Simulation summary

In2GaAs2Sb in P3m1 by PBE+D4 => calculated band gap 0.0 eV
GeCrTe3, iron incorporated on the chromium sublattice in a sheet, on 1 of 6 sublattice sites by DFT-PBEsol => net spin moment of the cell 16 μB, largest spin moment on one atom 3.335 μB
geikielite (MgTiO3) in R-3, (0001) surface, 4.6 Å film by DFT-r2SCAN => electron affinity 1.2 eV
R-niobium pentoxide (100) surface, 6.4 Å thick by RPBE => ionization energy 5.4 eV; vs experimental value: Nb2O5 (phase not stated): ionisation energy = 7.79 eV
Au4Cu in R-3m, Pt substituting for Au (next to 12 Au), 1 in 28 by DFT-PBE => lattice constant a 2.901 Å, lattice constant c 34.69 Å, mean distance from the doped site to its 12 nearest neighbours 2.915 Å, change in volume per atom -0.533 %
wurtzite aluminum phosphide (11-20) surface in P6_3mc, 9.7 Å thick by DFT-r2SCAN => mean distance to the nearest neighbour 2.330 Å, distance between the film's outermost nuclei 8.015 Å, shortest distance between two atoms 2.288 Å
InAlSb2 (110) surface in I-42d, 9.0 Å thick by revPBE+D3(BJ) => calculated smallest direct gap 1.300 eV
zincblende SiGe (110) surface, H-passivated thin film, t = 15.8 Å by DFT (LDA) => calculated band gap 0.8 eV; vs experimental value: Si0.5Ge0.5 (alloy, amorphous): optical gap = 1.45 eV (film, hydrogenated a-Si,Ge:H, about 50 at.% Ge, glow discharge, Tauc plot)
bismuth selenide, antimony incorporated on the selenium sublattice (3-fold site) in a sheet, x_Sb = 4.76% by PBE+D4 (remark: doubtful) => work function 5.6 eV
GaAlO3 (11-20) surface in R3c, 4.9 Å thick by DFT-PBE => surface energy 1.5 J/m2
FeAlF5 in Immm by DFT-PBE => energy of formation -2.8 eV/atom
alpha-PbO2-type germanium dioxide, neutral interstitial oxygen, 24-atom simulation cell, O-rich chemical potentials by SevenNet-0 (machine-learned potential) => defect formation energy 3.2 eV